DFT results

- tetragonal Ga4SiSe4 (I-4): HSE06 hybrid DFT computed electronic band gap 2.31 eV
- rhombohedral ZrY3O6 (R-3): HSE06 hybrid DFT computed electronic band gap 0.43 eV
- monoclinic ordered Mg0.5Hg0.5Sb (P2_1/c): HSE06 hybrid DFT computed electronic band gap 0.55 eV
- 1T-GeS2 (P-3m1): HSE06 hybrid DFT computed electronic band gap 1.36 eV; vs expt.: GeS2 (phase not stated): band gap = 3.4 eV